First-principles data

DFT-LDA gives Ti2Pt2GeSi (space group R3m) (remark: without LO-TO splitting) an ω_max(Γ) of 331 cm^-1.